First-principles data

compound & symmetry & system & method & result & lab value \\
\hline
Mg3TeO6 & R-3 & - & DFT-r2SCAN & shear modulus 77 GPa; Young's modulus 194 GPa & - \\
CaMn16O32 & Pm & - & r2SCAN+U & calculated band gap 0.25 eV & - \\
PSTh & P4/nmm & - & DFT-r2SCAN & formation energy -1.76 eV per atom & - \\
Mg2SbN3 & C2/m & - & DFT-r2SCAN & volume 10.7 Å³ per atom & - \\
FeCo3Ge & R3m & (0001) surface & DFT-r2SCAN & surface energy 1.90 J/m² & - \\
FePd$_{6}$Ta (0 0 1) surface & P4/mmm & - & DFT-r2SCAN & surface energy 1.67 J/m² & - \\
B3 magnesium sulphide & - & - & the RPA on formation and cohesion (on r2SCAN's orbitals) & formation energy by the RPA -1.72 eV per atom; cohesive energy by the RPA 3.77 eV per atom & MgS (Fm-3m): formation enthalpy -346 kJ/mol, or -1.793 eV/atom (298.15 K), cohesive energy 739 kJ/mol (heats of formation) \\
AlNb$_{3}$O$_{9}$ & C2/c & - & DFT-HSE06 & calculated band gap 4.97 eV & - \\
HfMnSb$_{2}$ & P$\bar{3}$m1 & - & DFT-r2SCAN & magnetic moment 1.07 μB per atom & - \\
ferrous pseudobrookite (FeTi$_{2}$O$_{5}$) & - & - & PBEsol+U & electronic permittivity 6.19; lowest optical vibration at Γ 94 cm⁻¹; highest vibration at Γ, with the longitudinal shift 830 cm⁻¹ & - \\
Mg$_{6}$O$_{8}$Si & Fm$\bar{3}$m & - & the RPA on the volume (on r2SCAN's orbitals) & volume by the RPA 9.54 Å³ per atom & - \\
NaYO$_{2}$ (sodium yttrium oxide) & C2/c & - & DFT-r2SCAN & bulk modulus 101 GPa & - \\
SiI2Br & Pnma & - & DFT-HSE06 & calculated band gap 4.01 eV & - \\
KBC$_{2}$NH$_{9}$ & P2$_{1}$/c & - & HSE06+D3 & magnetic moment 0.00 μB per atom & - \\
CrTcOF$_{5}$·4H$_{2}$O & P2$_{1}$ & - & r2SCAN+U+rVV10 & bulk modulus 43 GPa & - \\
wurtzite mercuric selenide (11$\bar{2}$0) surface & - & - & DFT-PBEsol & ionization energy 5.30 eV & HgSe (F-43m): ionisation energy 5.8 eV (photoelectric threshold) \\
Mo$_{2}$O$_{6}$Sc & P4$_{2}$/mnm & spin polarisation off & DFT-r2SCAN & states at Fermi level 0.286 per eV per atom & - \\
P$_{2}$PtTh$_{2}$ & P6$_{3}$/mmc & - & DFT-r2SCAN & volume 22.2 Å³ per atom & - \\
Ba$_{8}$Bi$_{4}$O$_{17}$ & Cm & - & evGW0 from r2SCAN & least direct gap by evGW0 2.50 eV & - \\
CuLa$_{2}$Sn$_{6}$ (0 1 1) surface & Amm2 & - & DFT-r2SCAN & surface energy 0.74 J/m² & - \\
ordered In$_{0.5}$Al$_{0.5}$Sb & P$\bar{4}$m2 & - & derived from DFT (r2SCAN) & band gap of the r2SCAN run from which G0W0 starts 0.97 eV & - \\
Ni$_{4}$Sr$_{3}$Zn$_{4}$ (2 1 1) surface & I$\bar{4}$3m & spin polarisation off & DFT-r2SCAN & surface energy 0.97 J/m² & - \\
β-InSe & P63/mmc & - & r2SCAN+rVV10 & density 5.44 g/cm³; energy above competing phases -41 meV/atom; cohesive energy 3.33 eV/atom & density 5.55 g/cm³ (hexagonal) \\
GaMn$_{2}$Pt$_{5}$ & Pbam & - & DFT-r2SCAN & shear modulus 74 GPa; Young's modulus 198 GPa & - \\
ordered GaAs$_{0.75}$P$_{0.25}$ & P$\bar{4}$3m & - & r2SCAN+rVV10 & shear modulus 50 GPa; Young's modulus 124 GPa & - \\
IrKP & Cmce & - & r2SCAN+rVV10 & magnetic moment 0.00 μB per atom & - \\
Ba$_{4}$BiInO$_{8}$ & Cmmm & - & DFT-r2SCAN & magnetic moment 0.00 μB per atom & - \\
CsO$_{8}$P$_{2}$Ta & P$\bar{3}$m1 & - & DFT-HSE06 & calculated least direct gap 4.92 eV & - \\
InLa$_{2}$ & P$\bar{6}$m2 & - & DFT-r2SCAN & formation energy -0.49 eV per atom & - \\
C$_{2}$In$_{2}$TaTi$_{3}$ & P3m1 & - & DFT-r2SCAN & bulk modulus 151 GPa & - \\
AlO$_{6}$Sc$_{3}$ & R$\bar{3}$ & along: 0 0 1 & DFT-PBEsol & ideal tensile strength 26.4 GPa; tensile strain at the peak stress 16 % & - \\
F$_{5}$LiPb & C2/c & - & DFT-r2SCAN & magnetic moment 0.00 μB per atom & - \\